PET-MAD-S 1.6 (machine-learned potential) run on Rb2CdI3Cl (Immm) (remark: doubtful: the cell and its end members may not have kept one structure) finished: formation energy referenced to the I4/mmm phases of Rb₂CdCl₄ and Rb₂CdI₄ = -7.912 meV/atom